Computed values

| Compound | System | Theory | Remark | Result |
|---|---|---|---|---|
| near-interface Si dangling bond backed by three Si, HfSiO4 on Si(001) | 0.6 Å into the Si from interface 1, the upper (001) face of Si against HfSiO4, total charge 0, reaction: Si• + H2O → Si-OH + H | r²SCAN+rVV10 | one path at one site in one model; the released atom ends up bonded, not free; an end point may not be fully relaxed; more than one step, with one saddle converged; not checked against measurements | energy of the transition state relative to the neutral dangling bond alone and H2O in the gas 0.34 eV |
| a Ge dangling bond (backed by two O and one Ge) near the interface of GeO2 on Ge(001) (model 2) | 1.1 Å into the amorphous GeO2 from interface 1, total charge 0, reaction: Ge• + H2O → Ge-OH + H | r²SCAN | one path at one site in one model; the released atom ends up bonded, not free; an end point may not be fully relaxed; more than one step, with one saddle converged; not checked against measurements | energy of the transition state relative to the neutral dangling bond alone and H2O in the gas 1.26 eV |
| silicon dangling bond with two Si neighbors and one O neighbor, near the interface between Si(001) and SiO2 | 1.2 Å into the Si from interface 1, total charge 0, reaction: Si• + H2O → Si-OH + H | HSE06 | one path at one site in one model; the released atom ends up bonded, not free; an end point may not be fully relaxed; more than one step, with one saddle converged; not checked against measurements | energy of the transition state relative to the neutral dangling bond alone and H2O in the gas 0.47 eV |
| C dangling bond (three Si back bonds) near the interface of SiO2 with the polar faces of 4H-SiC | 0.8 Å into the 4H-SiC from interface 2, the C face, (000-1), of 4H-SiC against SiO2, total charge 0, reaction: C• + H2O → C-OH + H | r²SCAN | one path at one site in one model; the released atom ends up bonded, not free; an end point may not be fully relaxed; not checked against measurements | energy of the transition state relative to the neutral dangling bond alone and H2O in the gas 2.65 eV; energy of the final state relative to the neutral dangling bond alone and H2O in the gas 1.84 eV |
| As_2O≡Ga• centre near the interface of Al2O3 on cation-terminated In0.5Ga0.5As(001) | 0.5 Å into the In0.5Ga0.5As from interface 2, the lower cation-terminated (001) face of In0.5Ga0.5As against Al2O3, total charge 0, reaction: Ga• + H2O → Ga-OH + H | HSE06 | one path at one site in one model; the released atom ends up bonded, not free; not checked against measurements | energy of the transition state relative to the neutral dangling bond alone and H2O in the gas 0.77 eV |